GW (G0W0@r2SCAN) gives Ag2Ga2Te3Se (C2, monoclinic) a theoretical electronic band gap of 1.43 eV.